Simulation summary

rubidium metavanadate (space group Pbcm); r2SCAN+U; formation energy: -2.4 eV per atom
HfCrCo (space group Amm2); DFT (r2SCAN); formation energy: -0.1 eV per atom
Ba8HfO24Ti7 (space group I4mm); hybrid DFT (HSE06); formation energy: -3.2 eV per atom
Ge17N18TaZr36 (space group P-6m2); DFT (r2SCAN); formation energy: -1.3 eV per atom
O32SnTi7Zn16 (space group C2/m); r2SCANh; formation energy: -2.3 eV per atom
Ba2TaO5 (space group Pnma); DFT (r2SCAN); formation energy: -3.0 eV per atom
AlSiTi (space group Cmcm); DFT (r2SCAN); formation energy: -0.5 eV per atom
KLaS4Si (space group P2_1); DFT (r2SCAN); formation energy: -1.7 eV per atom
CaLa5Sn3 (space group Pnma); DFT (r2SCAN); formation energy: -0.7 eV per atom
AgS4Sc6 (space group Cmcm); DFT (r2SCAN); formation energy: -1.6 eV per atom
Mn5Ga2Si (space group Cmcm); DFT (r2SCAN); formation energy: -0.2 eV per atom
zinc rhodium oxide (space group Fd-3m); DFT (r2SCAN); formation energy: -1.1 eV per atom
Li2Ba3In5 (space group P4/mbm); DFT (r2SCAN); formation energy: -0.5 eV per atom
CuAu-type As2GaIn; DFT (r2SCAN); formation energy: -0.4 eV per atom
lanthanum gallate (space group Imma); hybrid DFT (HSE06); formation energy: -2.8 eV per atom
Ag2BaTe4Tl (space group Cmcm), no spin; DFT (r2SCAN); formation energy: -0.7 eV per atom